Calculated properties

At the PBE level, ThSbTe (space group P4/nmm) (wavelength: 633, thickness: 10) shows a chroma C* of 5, a share of sunlight that a flat surface absorbs of 52 %, a share of daylight that a film 10 nm thick passes of 30 % and a width of the hyperbolic range of photon energy of 0.74 eV.
According to PBEsol, Pd2MgLu (space group Fm-3m) (wavelength: 633, thickness: 10) has a chroma C* of 24, a share of sunlight that a flat surface absorbs of 28 %, a transmittance of daylight through a film 10 nm thick of 50 %, a width of the hyperbolic range of photon energy of 0.00 eV, a contrast of the reflectance between polarisations at 633 nm of 0 points and a mean absorption of a small sphere in water from 400 to 700 nm of 38.4 μm² per μm³.
According to PBEsol, ScAlTe (space group P4/nmm) (wavelength: 800, thickness: 10) has a chroma C* of 4, a share of sunlight that a flat surface absorbs of 45 %, a transmittance of daylight through a film 10 nm thick of 25 %, a width of the hyperbolic range of photon energy of 0.00 eV and a contrast of the reflectance between polarisations at 800 nm of 11 points.
At the r2SCAN+rVV10 level, RhMgH2 (space group P4/mmm) (wavelength: 633, thickness: 10) shows a chroma C* of 13, a share of sunlight that a flat surface absorbs of 39 %, a transmittance of daylight through a film 10 nm thick of 48 %, a width of the hyperbolic range of photon energy of 0.00 eV and a contrast of the reflectance between polarisations at 633 nm of 23 points.
At the r2SCAN level, AuTcSc2 (space group Fm-3m) (wavelength: 633, thickness: 10) shows a chroma C* of 3, a share of sunlight that a flat surface absorbs of 38 %, a transmittance of daylight through a film 10 nm thick of 28 %, a width of the hyperbolic range of photon energy of 0.00 eV, a contrast of the reflectance between polarisations at 633 nm of 0 points and a mean absorption of a small sphere in water from 400 to 700 nm of 17.0 μm² per μm³.
According to PBEsol, GaZnMg (space group P4/nmm) (wavelength: 633, thickness: 10) has a chroma C* of 6, a share of sunlight that a flat surface absorbs of 29 %, a share of daylight that a film 10 nm thick passes of 7 % and a width of the hyperbolic range of photon energy of 0.00 eV.
According to PBEsol, Cd2Mg3Ba (space group P6/mmm) (wavelength: 800, thickness: 10) has a chroma C* of 2, a share of sunlight that a flat surface absorbs of 28 %, a transmittance of daylight through a film 10 nm thick of 27 %, a width of the hyperbolic range of photon energy of 0.00 eV and a contrast of the reflectance between polarisations at 800 nm of 2 points.
According to PBEsol, Pt2RbB (space group P4/mmm) (wavelength: 633, thickness: 10) has a chroma C* of 5, a share of sunlight that a flat surface absorbs of 63 %, a transmittance of daylight through a film 10 nm thick of 39 %, a width of the hyperbolic range of photon energy of 0.18 eV and a contrast of the reflectance between polarisations at 633 nm of 24 points.
At the PBEsol level, NiYSi2 (space group Cmcm) (wavelength: 633, thickness: 10) shows a chroma C* of 0.00, a share of sunlight that a flat surface absorbs of 43 %, a share of daylight that a film 10 nm thick passes of 22 % and a width of the hyperbolic range of photon energy of 0.00 eV.
At the PBE level, BePtSi (space group Pnma) (wavelength: 633, thickness: 10) shows a chroma C* of 4, a share of sunlight that a flat surface absorbs of 50 %, a transmittance of daylight through a film 10 nm thick of 21 %, a width of the hyperbolic range of photon energy of 0.01 eV and a contrast of the reflectance between polarisations at 633 nm of 14 points.
According to r2SCAN+rVV10, AuPtCa2As2 (space group P-6m2) (wavelength: 633, thickness: 10) has a chroma C* of 6, a share of sunlight that a flat surface absorbs of 54 %, a transmittance of daylight through a film 10 nm thick of 39 %, a width of the hyperbolic range of photon energy of 0.43 eV and a contrast of the reflectance between polarisations at 633 nm of 11 points.
At the PBEsol level, Be2Pd2Sr (space group I4/mmm) (wavelength: 633, thickness: 10) shows a chroma C* of 16, a share of sunlight that a flat surface absorbs of 32 %, a transmittance of daylight through a film 10 nm thick of 39 %, a width of the hyperbolic range of photon energy of 0.00 eV and a contrast of the reflectance between polarisations at 633 nm of 2 points.